Formula, Functional, Remark, Result
bilayer with MoTeS on top of PtTeS, r2SCAN+rVV10 with HSE06 band edges, this method failed a lab check: barrier for holes, valence-band edge of PtTeS above that of MoTeS -0.172 eV
bilayer with PtS2 on top of HfNI, r2SCAN+rVV10 with HSE06 band edges, this method failed a lab check: barrier for holes, valence-band edge of HfNI above that of PtS2 1.62 eV
bilayer with TiNBr on top of PtSe2, r2SCAN+rVV10 with HSE06 band edges, this method failed a lab check: barrier for holes, valence-band edge of PtSe2 above that of TiNBr 1.10 eV
bilayer with SrFI on top of HfNI, r2SCAN+rVV10 with HSE06 band edges, this method failed a lab check: barrier for holes, valence-band edge of HfNI above that of SrFI 2.00 eV
bilayer with MoTeS on top of BiOI, r2SCAN+rVV10 with HSE06 band edges, this method failed a lab check: barrier for holes, valence-band edge of BiOI above that of MoTeS -0.570 eV
bilayer with Sb2Te3 on top of SnS2, r2SCAN+rVV10 with HSE06 band edges, "unreliable, as it has next to no gap; this method failed a lab check: barrier for holes", valence-band edge of SnS2 above that of Sb2Te3 -2.02 eV
bilayer with YOBr on top of MoTe2, r2SCAN+rVV10 with HSE06 band edges, this method failed a lab check: barrier for holes, valence-band edge of MoTe2 above that of YOBr 2.98 eV
WSe2 on Mo0.5W0.5Te2, r2SCAN+rVV10 with HSE06 band edges, this method failed a lab check: barrier for holes, valence-band edge of Mo0.5W0.5Te2 above that of WSe2 0.283 eV
bilayer with Mo0.5W0.5S2 on top of MoSTe, r2SCAN+rVV10 with HSE06 band edges, this method failed a lab check: barrier for holes, valence-band edge of MoSTe above that of Mo0.5W0.5S2 1.25 eV
bilayer with WSe2 on top of MoTeS, r2SCAN+rVV10 with HSE06 band edges, this method failed a lab check: barrier for holes, valence-band edge of MoTeS above that of WSe2 -0.946 eV
bilayer with MoS2 on top of InSe, r2SCAN+rVV10 with HSE06 band edges, this method failed a lab check: barrier for holes, valence-band edge of InSe above that of MoS2 -0.201 eV
bilayer with WSi2N4 on top of ZnPS3, r2SCAN+rVV10 with HSE06 band edges, this method failed a lab check: barrier for holes, valence-band edge of ZnPS3 above that of WSi2N4 -1.08 eV